First-principles data

MgAs2O6 [P-31m] | HSE06 | net magnetic moment μ 0.00 μ_B/atom
Fe13Ti7O30 [P1] | r²SCAN | formation energy -2.28 eV atom⁻¹
Ba3PbCl4F4 [P4mm] | derived from G₀W₀@HSE06 | G0W0 correction to the HSE06 band gap 1.77 eV
Pt2SnSb3 (001) [P21] | r²SCAN | surface energy per unit area 0.76 J/m^2
ordered Sr0.5Ca0.5P [P-62m] | r2SCAN+rVV10 | V/N 26.0 Å^3/atom
Ba3Zr2O7 [I4/mmm] | G₀W₀@r2SCAN (with r2SCAN's spin-orbit coupling added) | theoretical G0W0+SOC direct band gap 5.39 eV | theoretical G0W0+SOC direct–fundamental gap difference 0.20 eV
TlAgO2 [R-3m] | r²SCAN | net magnetic moment μ 0.00 μ_B/atom
cubic ZrN | the RPA on two polymorphs (on r2SCAN's orbitals) | RPA energy relative to the other polymorph 14 meV per atom